- reaction AlH2F(a) → AlH2(a) + F(a) on Al-terminated γ-TiAl(110): harmonic transition-state theory on optB88-vdW//rev-vdW-DF2 (remark: the same calculation in rev-vdW-DF2 missed its lab check on barriers; a bond is so stretched that an adsorbate may be little more than its pieces) log10 of the forward rate constant in s⁻¹ (200 °C) 7.3, log10 of the forward rate constant in s⁻¹ (300 °C) 8.3, log10 of the forward rate constant in s⁻¹ (400 °C) 9.0
- zinc-blende GaAs (F-43m), Ni on Ga's site, net spin 2 μB at charge -1 and 1 μB at charge -2: DFT (r2SCAN) (remark: one charge would lose its carrier to a band; such barriers missed their lab check, and real ones can be far lower) classical capture barrier from the configuration-coordinate curves (electron capture at charge -1) 0.11 eV, Marcus capture barrier (electron capture at charge -1) 0.11 eV, Marcus capture barrier (hole capture at charge -2) 1.76 eV
- t-HfO2:Sr (P42/nmc) with 3.12% Sr on the cation sublattice and 1.56% charge-compensating V_O on the O sublattice, stress-free, Hf31SrO63 SQS supercell, one configuration: DFT-PBEsol (remark: not checked against measurements; the tetragonal cell is distorted, and is tetragonal only on average) mean optical permittivity 5.07
- α-cristobalite SiO2(101) with 4.9 single silanols per nm², surface O atom (bonded to Si, and to Hf of the adsorbate; 0.2 Å above the adsorbate-free surface's top heavy atom) beside the adsorbed product of the step O-H* + Hf(MeCp)2Me(OMe) → O-Hf(MeCp)2(OMe)* + CH4, coverage 0.61 per nm²: HSE06 ΔSCF on r²SCAN+rVV10 geometries (remark: its lab check passed, but had no case like this; the product may have lower forms) core-level O 1s binding energy (from the vacuum level of the adsorbate-free surface, calibrated to one measured line) 536.38 eV, core-level O 1s binding-energy shift (relative to the substrate's own line) -1.57 eV